Calculated properties

- potassium niobate (KNbO3) [#221]: DD-r2SCANH calculated band gap 3.3 eV